Calculated properties

Compound & Symmetry & Case & Theory & Result \\
\hline
L12 Ni$_3$Al & - & $\mathrm{Fe_{Al}}$ defect, 25% Fe & MS0 & DOS within ~0.4 eV of E$_F$ 0.445 states/eV per atom; spin polarisation near the Fermi level -41.04 %; net spin magnetisation per cell 8.765 Bohr magnetons; maximum local spin moment 3.204 Bohr magnetons \\
orthorhombic Sc$_5$In$_3$N$_8$ & Cmmm & neutral $\mathrm{V_{N}}$ defect (next to 1 In and 5 Sc), 32-atom cell, from the pure elements & DFT (PBEsol) & formation energy 3.15 eV \\